Calculated properties

alpha-aluminum oxide [R-3c], Bi substituting for Al, charge +2, no free-carrier scattering, averaged over directions by r2SCAN + T-matrix and Boltzmann transport (remark: this method missed its lab check on dopants that give free carriers; the defect's scattering is probably a little low; may not be converged in the phonon mesh) → lattice thermal conductivity κL (300 K, 1e17 defects/cm³) 39.5 W/m·K, 300 K lattice thermal conductivity at a defect density of 1E18 cm-3 39.0 W/m·K, lattice thermal conductivity κl (300 K, 1e19 defects/cm³) 35.8 W/m·K, κL at room temperature with 1 × 10²⁰ defects/cm³ 24.8 W/m·K, lattice part of the thermal conductivity at room temperature with 1 × 10²¹ defects per cm³ 9.71 W/m·K
zinc telluride (ZnTe) [F-43m], Ge substituting for Te, charge -2, no free-carrier scattering by PBEsol (partly with r2SCAN force constants) + T-matrix and Boltzmann transport (remark: the same calculation in r2SCAN missed its lab check on dopants that give free carriers; the defect's scattering is probably a little low; the change in the bonds probably reaches beyond the atoms calculated) → lattice thermal conductivity κL (300 K, 1e17 defects/cm³) 21.6 W/m·K, 300 K lattice thermal conductivity at a defect density of 1E18 cm-3 21.5 W/m·K, lattice thermal conductivity κl (300 K, 1e19 defects/cm³) 20.9 W/m·K, κL at room temperature with 1 × 10²⁰ defects/cm³ 16.8 W/m·K, lattice part of the thermal conductivity at room temperature with 1 × 10²¹ defects per cm³ 7.78 W/m·K